DFT-PBEsol predicts that Co₃Ni₃Sn₄S₄ (space group Cm, No. 8) has a formation energy per atom of -0.45 eV atom⁻¹.

DFT-PBEsol gives InGaO3 (space group R32) a formation energy per atom of -1.77 eV atom⁻¹.

DFT-r2SCAN gives Ta3Nb3Ga4 (space group Amm2) a formation energy per atom of -0.39 eV atom⁻¹.

DFT (LDA) gives CrRu4NbN6 (space group P-3m1) (remark: doubtful: it includes the strain energy of another functional's geometry) a formation energy per atom of -0.28 eV atom⁻¹.